[r2SCAN] YIr3 (space group R-3m): net moment = 0.0 μB/atom
[r2SCAN] VBiO4 (space group P-4, tetragonal): density = 6.89 g/cm³, energy above competing phases = 30 meV/atom, cohesive energy = 5.14 eV/atom; vs experimental value: VBiO4 (pucherite, Pbcn): density = 6.63 g/cm³ (calculated from unit cell, X-ray)
[r2SCAN] L10 PtNi: density = 16.07 g/cm³, energy above competing phases = -14 meV/atom, cohesive energy = 5.27 eV/atom, states at Fermi level = 1.00 per eV per atom
[r2SCAN] NaSr2Ir6Be2B4 (space group Fddd): net moment = 0.0 μB/atom